Ti2AlC MAX phase; PBE; calculated density: 4.00 g cm⁻³; E_hull (compound itself excluded from the hull): -19 meV/atom; cohesive energy E_c: 6.18 eV atom⁻¹; density of states at the Fermi level: 0.33 per eV per atom; vs observed: density 4.1 g/cm³ (211 MAX phase)
Cs2NaRhF6 in Fm-3m; r²SCAN+rVV10; calculated density: 5.19 g cm⁻³; E_hull (compound itself excluded from the hull): -66 meV/atom; cohesive energy E_c: 4.08 eV atom⁻¹
BaBeGeO4 in I-4; r2SCAN; calculated density: 4.60 g cm⁻³; cohesive energy E_c: 5.64 eV atom⁻¹
LiBaAuS2 in P3m1; r²SCAN+rVV10; calculated density: 5.93 g cm⁻³; cohesive energy E_c: 4.09 eV atom⁻¹
Ba2ZnAs2 in Ibam; r²SCAN+rVV10; calculated density: 5.39 g cm⁻³; E_hull (compound itself excluded from the hull): -57 meV/atom; cohesive energy E_c: 3.62 eV atom⁻¹
KCuZrTe3 in Cmcm; r²SCAN+rVV10; calculated density: 5.53 g cm⁻³; E_hull (compound itself excluded from the hull): -42 meV/atom; cohesive energy E_c: 4.04 eV atom⁻¹; density of states at the Fermi level: 0.05 per eV per atom
CsPbSn4 in P6/mmm; r²SCAN+rVV10; calculated density: 6.67 g cm⁻³; density of states at the Fermi level: 0.47 per eV per atom
Cs2UCl6 (cesium hexachlorouranate(IV)) in P-3m1; r²SCAN+rVV10; calculated density: 4.16 g cm⁻³; E_hull (compound itself excluded from the hull): -88 meV/atom; cohesive energy E_c: 4.09 eV atom⁻¹; vs observed: density 4.01 g/cm³
ReSn2P2 in P-6m2; PBEsol; calculated density: 7.86 g cm⁻³; density of states at the Fermi level: 0.31 per eV per atom
CrPS in Pmn21; r²SCAN+rVV10; calculated density: 3.86 g cm⁻³; E_hull (compound itself excluded from the hull): 85 meV/atom; cohesive energy E_c: 4.13 eV atom⁻¹
PdAs in P63/mmc; PBEsol; calculated density: 8.82 g cm⁻³; density of states at the Fermi level: 0.44 per eV per atom
Ba2NiH6 in Fm-3m; LDA; calculated density: 4.97 g cm⁻³; density of states at the Fermi level: 0.34 per eV per atom